Calculated properties

polar Pca2₁ HfO2 containing Y on 6.25% of cation sites together with compensating O-site vacancies on 1.56% of O sites, film orientation (111), biaxial strain -3%, one Hf30Y2O63 SQS, switching path: uniform, via tetragonal by r2SCAN+rVV10 (remark: this method missed its lab check; real films switch at far lower fields) => intrinsic E_c from the steepest slope of the path (forward) 6.0 MV/cm, intrinsic E_c from the steepest slope of the path (backward) 7.8 MV/cm
polar Pca2₁ ZrO2 containing Ca on 6.25% of cation sites together with compensating O-site vacancies on 3.12% of O sites, ε = +2% (biaxial), (001) film, Zr30Ca2O62 SQS supercell, uniform P reversal, spacer and polar layers trading places by r²SCAN (remark: the same calculation in r2SCAN+rVV10 missed its lab check; the polar phase is strongly distorted; real films switch at far lower fields) => intrinsic E_c from the steepest slope of the path (forward) 3.6 MV/cm, intrinsic E_c from the steepest slope of the path (backward) 1.4 MV/cm
polar Pca2₁ HfO2 containing Sc on 6.25% of cation sites together with compensating O-site vacancies on 1.56% of O sites, film orientation (111), biaxial strain +2%, one Hf30Sc2O63 SQS, switching path: uniform, via tetragonal by r2SCAN+rVV10 (remark: this method missed its lab check; real films switch at far lower fields) => intrinsic E_c from the steepest slope of the path (forward) 11.3 MV/cm, intrinsic E_c from the steepest slope of the path (backward) 12.3 MV/cm
polar orthorhombic (Pca21) HfO2 with Al on 6.25% of the cation sites and Nb on 6.25% of the cation sites, ε = -2% (biaxial), (001) film, Hf28Al2Nb2O64 SQS supercell, uniform P reversal, oxygen moving across the cation planes via a Pbcm structure by r2SCAN+rVV10 (remark: this method missed its lab check; real films switch at far lower fields) => intrinsic E_c from the steepest slope of the path (forward) 16.0 MV/cm, intrinsic E_c from the steepest slope of the path (backward) 15.0 MV/cm
O-doped wurtzite AlN with O on 6.25% of anion sites and charge-compensating vacancies on 2.08% of cation sites, (0001) film at +3% biaxial strain, Al47N45O3 cell, uniform polarization reversal through the layered hexagonal structure by DFT-LDA (remark: the same calculation in r2SCAN+rVV10 missed its lab check; real films switch at far lower fields) => intrinsic E_c from the steepest slope of the path (forward) 20.7 MV/cm, intrinsic E_c from the steepest slope of the path (backward) 20.7 MV/cm
hexagonal wurtzite Al0.75Sc0.25N with a cation-site Be fraction of 8.33% and an anion-site O fraction of 8.33%, stress-free, one Al32Sc12Be4N44O4 SQS, homogeneous ferroelectric reversal along the path through the layered-hexagonal nonpolar reference by r²SCAN (remark: the same calculation in r2SCAN+rVV10 missed its lab check; real films switch at far lower fields) => intrinsic E_c from the steepest slope of the path (forward) 17.6 MV/cm, intrinsic E_c from the steepest slope of the path (backward) 16.7 MV/cm
wurtzite ZnO with 8.33% Ca on the cation sublattice, (0001)-oriented film at -2% epitaxial strain, biaxial, one Zn44Ca4O48 special quasirandom structure, uniform switching through the hexagonal layered (h-BN-type) phase by DFT-LDA (remark: the same calculation in r2SCAN+rVV10 missed its lab check; real films switch at far lower fields) => intrinsic E_c from the steepest slope of the path (forward) 39.3 MV/cm, intrinsic E_c from the steepest slope of the path (backward) 39.6 MV/cm